Simulation summary

crystal & symmetry & case & functional & remark & result \\
\hline
cubic diamond (C) & - & substitutional Ca dopant, charge state +2, 2 unpaired electrons, free-carrier scattering neglected & r2SCAN + T-matrix and Boltzmann transport & this method missed its lab check on dopants that give free carriers; leaves out scattering by the defect's spin or reorientation; may not be converged in the phonon mesh; rough, as its spin state depends on the k-points & concentration of defects at which the phonon thermal conductivity at 300 K falls by 10% 1.3e+18 cm^-3; concentration of defects at which the phonon thermal conductivity at 300 K falls by 50% 1.8e+19 cm^-3 \\
ZnTe & F-43m & O on Te's site, neutral, O relaxed off the site & PBEsol (partly with r2SCAN force constants) + T-matrix and Boltzmann transport & the same calculation in r2SCAN missed its lab check & concentration of defects at which the phonon thermal conductivity at 300 K falls by 10% 1.6e+18 cm^-3; concentration of defects at which the phonon thermal conductivity at 300 K falls by 50% 3.6e+19 cm^-3 \\
4H-SiC & - & Al in an interstitial position, 4H phase, defects with charge +1, ignoring phonon scattering by free carriers, mean over crystal directions & PBEsol (partly with r2SCAN force constants) + T-matrix and Boltzmann transport & the same calculation in r2SCAN missed its lab check on dopants that give free carriers; the defect's scattering is probably a little low; from a small supercell, whose images affect the defect strongly & concentration of defects at which the phonon thermal conductivity at 300 K falls by 10% 3e+18 cm^-3; concentration of defects at which the phonon thermal conductivity at 300 K falls by 50% 5.6e+19 cm^-3 \\
BN & F-43m & Cu on B's site, charge -1, 1 unpaired electron, no free-carrier scattering & r2SCAN + T-matrix and Boltzmann transport & this method missed its lab check on dopants that give free carriers; the defect's scattering is probably a little low; leaves out scattering by the defect's spin or reorientation; rough, as its electronic state depends on the k-points; the force constants are rough & concentration of defects at which the phonon thermal conductivity at 300 K falls by 10% 2.4e+18 cm^-3; concentration of defects at which the phonon thermal conductivity at 300 K falls by 50% 3.8e+19 cm^-3 \\
corundum (Al$_2$O$_3$) & - & Zr atom occupying an Al lattice site, neutral spin-1/2 center, direction-averaged & r2SCAN + T-matrix and Boltzmann transport & this method missed its lab check; leaves out scattering by the defect's spin or reorientation & concentration of defects at which the phonon thermal conductivity at 300 K falls by 10% 1.7e+19 cm^-3; concentration of defects at which the phonon thermal conductivity at 300 K falls by 50% 3e+20 cm^-3 \\
rhombohedral GaInZnO$_4$ & R3m & Au atom occupying an In lattice site, ordered structure, charge state +2, phonon-carrier scattering neglected, directionally averaged & PBEsol (partly with r2SCAN force constants) + T-matrix and Boltzmann transport & the same calculation in r2SCAN missed its lab check on dopants that give free carriers; the defect's scattering is probably a little low; the change in the bonds probably reaches beyond the atoms calculated; the real, disordered material conducts heat much less well & concentration of defects at which the phonon thermal conductivity at 300 K falls by 50% 9e+20 cm^-3 \\
beta-Ga$_2$O$_3$ & C2/m & Bi atom occupying a Ga lattice site, octahedral Ga site, neutral charge state, directionally averaged & HSE06 (partly with r2SCAN force constants) + T-matrix and Boltzmann transport & the same calculation in r2SCAN missed its lab check & concentration of defects at which the phonon thermal conductivity at 300 K falls by 10% 1.5e+19 cm^-3; concentration of defects at which the phonon thermal conductivity at 300 K falls by 50% 3e+20 cm^-3 \\
AlSb & - & C atom occupying an Al lattice site, q = -1, without phonon-carrier scattering & PBEsol (partly with r2SCAN force constants) + T-matrix and Boltzmann transport & the same calculation in r2SCAN missed its lab check on dopants that give free carriers; the defect's scattering is probably a little low; from a small supercell, whose images affect the defect strongly & concentration of defects at which the phonon thermal conductivity at 300 K falls by 10% 1.6e+19 cm^-3; concentration of defects at which the phonon thermal conductivity at 300 K falls by 50% 2e+20 cm^-3 \\